DFT results

GaBrI2 [C2/m] (at 4.5 GPa) was studied in rVV10, where its theoretical smallest direct gap equals 1.705 eV. Within PET-OMat-S (machine-learned potential), TaZr2MoP4 [Pmm2] is found to have an enthalpy of formation of -0.98 eV atom⁻¹. Within DFT-HSE06, Ir2Bi2SeS [P21] is found to have a maximum phonon frequency at Γ (simulation cell) of 328.0 cm-1 and a ΔE_mix vs. P213 IrBiSe and P213 IrBiS of 10.46 meV atom⁻¹. Within r2SCAN+rVV10, W3TaSe4Te4 [Pmm2] is found to have an enthalpy of formation of -0.42 eV atom⁻¹. Within DFT-HSE06, CuZnSn2Sb4 [I-4] (at 4.5 GPa) is found to have a N(E) within ~0.2 eV of EF of 0.271 states/eV per atom. Rb2AlH5 [P4/mmm] was studied in DFT-PBEsol, where its bulk modulus K equals 21 GPa. ZrAg5 [Cmmm] was studied in DFT-HSE06, where its average volume per atom equals 18.5 A^3/atom. Within DFT-HSE06, PdMn3B2 [Fmm2] is found to have a N(E) within ~0.2 eV of EF of 0.228 states/eV per atom, a spin polarisation in the vicinity of the Fermi level of 12.09 % and a largest on-site spin moment of 3.868 μ_B.